* GaV₂C (R-3m, rhombohedral): r2SCAN theoretical E_gap 0.0 eV
* In₃Au₂Sb (P-4m2, tetragonal): HISS theoretical E_gap 0.0 eV
* Ga₆HfTi (P4/mmm, tetragonal), on the lattice of ScHfGa6: HSE06 theoretical E_gap 0.0 eV
* Ti₂Hf₂C (P-3m1, trigonal), on the lattice of Hf2Ti2O: HSEsol theoretical E_gap 0.0 eV
* In3Se2SF3 (R32): HSE06 theoretical E_gap 1.7 eV
* GaZnTi₂ (I4/mmm, tetragonal), on the lattice of Ti2ZnSn: LDA theoretical E_gap 0.0 eV
* BiCa₄S₂I (I4/mmm, tetragonal): TPSSh theoretical E_gap 1.7 eV
* Ni₂MgP₂ (Fmmm, orthorhombic): PBEsol+DMFT theoretical E_gap 0.0 eV
* PtRh₃Mo₄ (Fmm2, orthorhombic): HSE06 theoretical E_gap 0.0 eV
* NiV (P2₁/m, monoclinic), +0.8% uniaxial strain along [010]: HSE06 theoretical E_gap 0.0 eV
* ZnHgCd₂S₄ (R3m, rhombohedral), +3% uniaxial strain along [1-100], other dimensions held: PBEsol theoretical E_gap 0.4 eV
* GaZn₃Ca (I4mm, tetragonal), on the lattice of SrZn3Ga: r2SCAN theoretical E_gap 0.0 eV
* ZnMgSeS (P1, triclinic): B3LYP theoretical E_gap 3.3 eV
* Ag₂MgSe₄ (I4₁/a, tetragonal): HSE06 theoretical E_gap 0.0 eV
* tetragonal scheelite VBiO₄, +2% biaxial strain in the (001) plane: DD-r2SCANH theoretical E_gap 3.5 eV
* Pt₃RhCa₂ (R-3m, rhombohedral), +6.75% shear strain between [1-100] and [0001]: HSE06 theoretical E_gap 0.0 eV